Task: estimate the LDA result for CuPt [P3m1, trigonal].
Answer: a 2.677 angstrom and unit-cell parameter c 12.71 angstrom

Task: estimate the LDA+U result for VTaO5 [Pmc2_1, orthorhombic].
Answer: theoretical bandgap 1.0 eV

As measured, GaSe (phase not stated) has a formation enthalpy of -158.99 kJ/mol, or -0.82391 eV/atom (298 K).
Task: estimate the PBEsol+D3(BJ) result for beta-GaSe [P63/mmc].
Answer: E_form -0.5 eV atom⁻¹

Task: estimate the r2SCAN result for a neutral palladium vacancy defect (next to 6 In and 3 Lu) in InPdLu [P31m, trigonal] (27-atom cell, μi = μi(pure element)).
Answer: formation energy E_f 1.5 eV

Q: What does PBEsol+U give for a neutral titanium vacancy defect in TiPbBa2O6 [P4mm, tetragonal] (40 atoms per supercell)?
A: The net magnetic moment of the simulation cell (spin only) is 3.999 Bohr magnetons and the max. atomic spin moment ms is 0.761 Bohr magnetons.

Task: estimate the PBE+D3(BJ) result for 1T-PtSSe (remark: doubtful).
Answer: DOS within ~0.2 eV of EF 0.150 states/eV per atom

Task: estimate the PBE+D3(BJ) result for a neutral lithium vacancy defect in BiLi6RbO6 [R-3m, rhombohedral] (28 atoms per supercell).
Answer: net magnetic moment of the simulation cell (spin only) 0.969 Bohr magnetons and max. atomic spin moment ms 0.115 Bohr magnetons

Task: estimate the PBE result for an oxygen-on-nitrogen substitution (site 5 of 6) in Al5GaN6 [P3m1, trigonal] (1 in every 24 substituted).
Answer: theoretical energy gap between occupied and unoccupied states 0.000 eV

Q: What does LDA give for Ga substituting for Ge in Zn2SnGeN4 [Pc] (1 in 4) (remark: doubtful: it includes the strain energy of another functional's geometry)?
A: The substitution energy is 1.1 eV.

Q: What does r2SCAN give for a titanium-on-zirconium substitution (site 2 of 2) in Zr3HfO8 [Amm2, orthorhombic] (1 in every 6 substituted)?
A: The a is 3.607 angstrom, the length of lattice vector b is 7.197 angstrom, the unit-cell parameter c is 10.16 angstrom, the mean dopant–neighbour distance over the 4 closest atoms is 1.879 angstrom and the ΔV/V (per-atom volumes) is -1.999 %.

Task: estimate the PBEsol result for SnPbSTe [R3m, rhombohedral].
Answer: G_VRH 29.88 GPa, Young's modulus (Voigt–Reuss–Hill average) 75.41 GPa, C11 90.49 GPa, C12 29.01 GPa, C13 40.59 GPa and C33 73.55 GPa

Q: What does SevenNet-0 (machine-learned potential) give for a chlorine-on-nitrogen substitution (next to 2 Hf and 4 Ti) in TiHf3C2N2 [P4mm, tetragonal] (1 in every 8 substituted)?
A: The substitution energy is 2.2 eV.

Task: estimate the PBEsol result for a tantalum-on-niobium substitution (site 1 of 3) in Nb3W [Pmmm, orthorhombic] (-0.8% biaxial strain in the (100) plane (cubic {110}), 8.33% Ta substitution).
Answer: a 3.211 angstrom, length of lattice vector b 4.538 angstrom, unit-cell parameter c 4.626 angstrom, mean dopant–neighbour distance over the 8 closest atoms 2.802 angstrom and ΔV/V (per-atom volumes) -0.004 %

Q: What does SevenNet-0 (machine-learned potential) give for Re [P6_3/mmc, hexagonal]?
A: The average volume per atom is 15 Å^3/atom.

Experiment gives InSb (zincblende, F-43m) a density of 5780 kg/m³ (298 K).
Task: estimate the PBEsol result for β-tin-type InSb [I-4m2].
Answer: a 5.805 angstrom, unit-cell parameter c 3.171 angstrom, ρ 7.354 g/cm^3, mean distance to the closest neighbouring atom 3.009 angstrom and min. internuclear distance 3.009 angstrom

Q: What does PBEsol give for HfGeSiN4 [I2_12_12_1, orthorhombic]?
A: The average volume per atom is 11 Å^3/atom.

Task: estimate the PBE result for GaAl4Sb5 [R3m].
Answer: hole eff. mass (directional harmonic avg.) 0.114 mₑ

Q: What does PBE give for Ni2FeMn [I-4m2, tetragonal]?
A: The a is 3.553 angstrom, the unit-cell parameter c is 7.484 angstrom, the ρ is 8.023 g/cm^3, the mean distance to the closest neighbouring atom is 2.512 angstrom and the min. internuclear distance is 2.512 angstrom.

Task: estimate the PBEsol result for a nitrogen-on-carbon substitution (site 2 of 2) in Si3CGe2 [Cm, monoclinic] (1 in every 6 substituted).
Answer: DOS within ~0.4 eV of EF 0.106 states/eV per atom

Q: What does PBE0 give for a neutral tantalum self-interstitial in NbTaY2O8 [P2, monoclinic] (24 atoms per supercell) (remark: doubtful: the k-mesh, or the interpolation on it, may be too coarse)?
A: The theoretical max. energy gap near EF is 2.957 eV, the theoretical energy gap between occupied and unoccupied states is 0.000 eV, the net magnetic moment of the simulation cell (spin only) is 0.500 Bohr magnetons and the max. atomic spin moment ms is 0.200 Bohr magnetons.

Q: What does LDA give for a neutral aluminum vacancy defect in AlNi2Ti2Sb [R3m, rhombohedral] (24 atoms per supercell)?
A: The theoretical energy gap between occupied and unoccupied states is 0.000 eV.

Q: What does r2SCAN give for the (110) surface of InN [F-43m] (7.1 Å film)?
A: The surface energy σ is 1.5 J m-2.

Task: estimate the AM05 result for a germanium-on-aluminum substitution (next to 4 P) in Al3P2As [I-4m2, tetragonal] (1 in every 15 substituted).
Answer: theoretical max. energy gap near EF 1.353 eV and theoretical energy gap between occupied and unoccupied states 0.000 eV

Q: What does MACE-MPA-0 (machine-learned potential) give for Sn2GaY2As [Amm2, orthorhombic]?
A: The average volume per atom is 24 Å^3/atom.

Q: What does HSE06@PBE give for the (010) surface of InGaAl2N4 [Cm] (6.4 Å film)?
A: The ionization potential is 6.5 eV.

Q: What does r2SCAN give for the (11-20) facet of AlIn2Sb3 [P3m1, trigonal] (slab thickness = 9.1 Å)?
A: The surface energy σ is 0.5 J m-2.

Task: estimate the PBE result for the (100) facet of Pt2GeSi [Pmn2_1, orthorhombic] (slab thickness = 5.5 Å).
Answer: DOS within ~0.2 eV of EF 0.439 states/eV per atom

Task: estimate the PBEsol result for the (001) facet of CuCo [P2/m, monoclinic] (slab thickness = 14.2 Å).
Answer: surface energy σ 2.0 J m-2

As measured, ZrO2 (tetragonal, P42/nmc) has a mean surface energy of 0.9 J/m² (nanostructure, surface enthalpy, nanocrystalline samples, area from XRD crystallite size, oxide melt solution calorimetry).
Task: estimate the MACE-MPA-0+D3(BJ) (machine-learned potential) result for the (100) facet of t-ZrO2 (slab thickness = 7.2 Å).
Answer: surface energy σ 1.2 J m-2

Q: What does HSE06@PBE give for SnZn4SiO8 [I-4, tetragonal]?
A: The theoretical max. energy gap near EF is 3.636 eV and the theoretical energy gap between occupied and unoccupied states is 3.636 eV.

Task: estimate the HSE06 result for the (11-20) facet of Al2NP [P3m1, trigonal] (slab thickness = 7.0 Å).
Answer: ionization potential 5.8 eV

Q: What does r2SCAN give for the (100) facet of WTiO4 [P-42_1m, tetragonal] (slab thickness = 9.6 Å)?
A: The D(EF) is 0.338 states/eV per atom.